Compound	Case	Method	Remark	Result
bare rutile SnO2(110)	ordered monolayer of the phosphonic acid C18H39O3P (R-PO(OH)2 → RPO3H* + H*, R = octadecyl, H* on a surface anion)	r2SCAN+rVV10 on rev-vdW-DF2 geometries	this kind of calculation missed its lab check; sensitive to the slab's thickness; at one density or more, not every molecule is bonded to the surface; at one density or more, protons moved, so the layer isn't quite the equation's product; at one density or more, a proton has passed between the heads, so the equation gives their average form	packing density with the lowest energy per molecule among 2.33, 3.11 and 4.66 2.33 molecules/nm²
bare Ag(111)	ordered monolayer of the thiol C8H18S (R-SH → RS* + ½ H2, R = octyl)	BEEF-vdW on rev-vdW-DF2 geometries	this kind of calculation missed its lab check; without the metal adatoms that real thiolates bind	packing density with the lowest energy per molecule among 3.97, 4.63 and 5.56 4.63 molecules/nm²
adsorbate-free W(110) surface	ordered monolayer of the thiol C11H22S (R-SH → RS* + ½ H2, R = undec-10-enyl)	optB88-vdW on rev-vdW-DF2 geometries	this kind of calculation missed its lab check	packing density with the lowest energy per molecule among 3.54, 4.04 and 4.72 3.54 molecules/nm²
unfunctionalized Cu2O(111)	ordered monolayer of the phosphonic acid C12H24F3O3P (R-PO(OH)2 → RPO3H* + H*, R = 12,12,12-trifluorododecyl, H* on a surface anion)	BEEF-vdW on rev-vdW-DF2 geometries	this kind of calculation missed its lab check; a non-stoichiometric surface may be more stable; at one density or more, includes a rearrangement of the surface; at one density or more, a proton has passed between the heads, so the equation gives their average form	molecular surface concentration (2.15 or 3.23, whichever has the lower energy per molecule) 3.23 molecules/nm²
bare monoclinic HfO2(001)	ordered monolayer of the carboxylic acid C13H26O2 (R-COOH → RCOO* + H*, R = dodecyl, H* on a surface anion)	r2SCAN+rVV10 on rev-vdW-DF2 geometries	this kind of calculation missed its lab check; at one density or more, includes a rearrangement of the surface	molecular surface concentration (2.53 or 3.79, whichever has the lower energy per molecule) 2.53 molecules/nm²
bare Co(0001)	ordered monolayer of the carboxylic acid C12H24O2 (R-COOH → RCOO* + ½ H2, R = undecyl)	r2SCAN+rVV10 on rev-vdW-DF2 geometries	this kind of calculation missed its lab check	packing density with the lowest energy per molecule among 3.81, 4.76 and 5.44 4.76 molecules/nm²
adsorbate-free Ru(0001) surface	ordered monolayer of the sulfonic acid C18H38O3S (R-SO3H → RSO3* + ½ H2, R = octadecyl)	rev-vdW-DF2	this kind of calculation missed its lab check	packing density with the lowest energy per molecule among 3.17, 3.97 and 4.54 4.54 molecules/nm²
clean (001) surface of monoclinic WO3	ordered monolayer of the phosphonic acid C12H11O3P (R-PO(OH)2 → RPO3H* + H*, R = biphenyl-4-yl, H* on a surface anion)	optB88-vdW on rev-vdW-DF2 geometries	this kind of calculation missed its lab check; at one density or more, protons moved, so the layer isn't quite the equation's product	molecular surface concentration (1.84 or 3.69, whichever has the lower energy per molecule) 3.69 molecules/nm²
α-Al2O3(0001) (hydroxylated, 15.3 μ-OH/nm²)	ordered monolayer of the aminosilane C6H17NSi (O-H* + R-SiMe2(NMe2) → O-SiMe2R* + HNMe2, R = ethyl)	rev-vdW-DF2	this kind of calculation missed its lab check	packing density with the lowest energy per molecule among 2.04, 2.56 and 3.41 2.56 molecules/nm²
adsorbate-free Mo(110) surface	ordered monolayer of the thiol C8H18S (R-SH → RS* + ½ H2, R = octyl)	BEEF-vdW on rev-vdW-DF2 geometries	this kind of calculation missed its lab check	packing density with the lowest energy per molecule among 3.58, 4.09 and 4.77 3.58 molecules/nm²
bare monoclinic ZrO2(-111)	ordered monolayer of the thiol C6H6S (R-SH → RS* + H*, R = phenyl, H* on a surface anion)	optB88-vdW on rev-vdW-DF2 geometries	this kind of calculation missed its lab check; at one density or more, protons moved, so the layer isn't quite the equation's product	molecular surface concentration (2.25 or 4.51, whichever has the lower energy per molecule) 2.25 molecules/nm²
β-Si3N4(0001) with OH at 6.0 × 10¹⁴ cm⁻² and NH at 6.0 × 10¹⁴ cm⁻²	ordered monolayer of the silanetriol C11H26O3Si (O-H* + R-Si(OH)3 → O-Si(OH)2R* + H2O, R = undecyl)	rev-vdW-DF2	this kind of calculation missed its lab check; the silanes aren't cross-linked	molecular surface concentration (2 or 4, whichever has the lower energy per molecule) 2.00 molecules/nm²